First-principles data

Calculations on BaCaPb4 (Pnma) with DFT (PBEsol) yield a ΔE$_f$ of -0.4 eV atom⁻¹. Calculations on KMgAgSe2 (P2/c) with DFT-LDA (remark: doubtful: it includes the strain energy of another functional's geometry) yield a ΔE$_f$ of -0.9 eV atom⁻¹. With HSE06+D3(BJ), we obtain for Ga$_6$Te$_4$SeS (Cm, No. 8) (remark: doubtful: it includes the strain energy of another functional's geometry) a ΔE$_f$ of -0.5 eV atom⁻¹. Calculations on Zn$_7$S$_3$Te$_2$Se$_2$ (Imm2, No. 44) with MACE-MPA-0 (machine-learned potential) yield a ΔE$_f$ of -0.7 eV atom⁻¹. Calculations on the beryllium cadmium oxide BeCd$_2$O$_3$ (Cmc2$_1$, No. 36) with r²SCAN+D3(BJ)-ATM yield a ΔE$_f$ of -1.8 eV atom⁻¹. Calculations on Y$_2$OBr$_2$ (C2/m, No. 12) with MACE-MPA-0 (machine-learned potential) (remark: doubtful: it includes the strain energy of another functional's geometry) yield a ΔE$_f$ of -2.4 eV atom⁻¹. Calculations on La$_2$Pd$_2$Si$_3$Ge (Amm2, No. 38) with r2SCAN meta-GGA yield a ΔE$_f$ of -0.9 eV atom⁻¹. Calculations on CsNaPtAs2 (Cmcm) with r2SCAN meta-GGA yield a ΔE$_f$ of -0.6 eV atom⁻¹. With MACE-MPA-0 (machine-learned potential), we obtain for KGaPH (P3m1) a ΔE$_f$ of -0.4 eV atom⁻¹. Calculations on an ultrathin sheet of YClBr$_2$ (C2/m, No. 12) (1-layer slab) with r²SCAN+D3(BJ)-ATM+SOC (remark: doubtful: it includes the strain energy of another functional's geometry) yield a ΔE$_f$ of -2.4 eV atom⁻¹. With SevenNet-0 (machine-learned potential), we obtain for TaPdZn2 (P4/mmm) (remark: doubtful: it relaxed to a cell whose proportions differ from the given one's by over 8%) a ΔE$_f$ of -0.3 eV atom⁻¹. Calculations on AlSiS3 (P-31m) with BEEF-vdW yield a ΔE$_f$ of -0.8 eV atom⁻¹. With r²SCAN+SOC, we obtain for the Ta-Ir compound TaIr$_5$ (Cmmm, No. 65) (remark: doubtful: it includes the strain energy of another functional's geometry) a ΔE$_f$ of -0.5 eV atom⁻¹. With PET-MAD-S 1.6 (machine-learned potential), we obtain for Cu$_6$BiAsS$_8$ (F$\bar{4}$3m, No. 216) a ΔE$_f$ of -0.3 eV atom⁻¹. With rVV10, we obtain for an ultrathin sheet of MoVSe$_2$Te$_2$ (Pm, No. 6) (1-layer slab) a ΔE$_f$ of -0.3 eV atom⁻¹. With DFT (PBEsol), we obtain for the Cu-Al compound Cu$_4$Al$_3$ (R$\bar{3}$, No. 148) a ΔE$_f$ of -0.2 eV atom⁻¹. Calculations on Mo$_2$Re$_2$S$_5$Se$_3$ (Pm, No. 6) with PET-MAD-S 1.6 (machine-learned potential) (remark: doubtful: it includes the strain energy of another functional's geometry) yield a ΔE$_f$ of -0.6 eV atom⁻¹. Calculations on the Y-Sc-In-Al compound YScInAl (F$\bar{4}$3m, No. 216) with DFT-LDA (remark: doubtful: it includes the strain energy of another functional's geometry) yield a ΔE$_f$ of -0.5 eV atom⁻¹. With PET-OMat-S (machine-learned potential), we obtain for Hf2Rh2Au (P4/mbm) a ΔE$_f$ of -0.7 eV atom⁻¹. Calculations on the Mg-Sc-Au-In compound MgSc$_2$Au$_4$In (R$\bar{3}$m, No. 166) with DFT (PBEsol) yield a ΔE$_f$ of -0.7 eV atom⁻¹. With HSE06 hybrid DFT, we obtain for BaCa2Au2 (Cmc21) (remark: doubtful: it includes the strain energy of another functional's geometry) a ΔE$_f$ of -0.6 eV atom⁻¹. Calculations on the Au-Ag compound AuAg (P$\bar{3}$m1, No. 164) with MACE-MPA-0 (machine-learned potential) yield a ΔE$_f$ of 0.0 eV atom⁻¹. When Ag0.5Au0.5 (alloy, Fm-3m) is measured, the formation enthalpy is -0.95 kcal/mol (solid solution). Calculations on the magnesium iron oxide Mg$_3$FeO$_4$ (Pm$\bar{3}$m, No. 221) with DFT (PBEsol) yield a ΔE$_f$ of -2.3 eV atom⁻¹. Calculations on the lanthanum germanide LaGe$_3$ (R$\bar{3}$m, No. 166) with DFT-LDA (remark: doubtful: it includes the strain energy of another functional's geometry) yield a ΔE$_f$ of -0.5 eV atom⁻¹.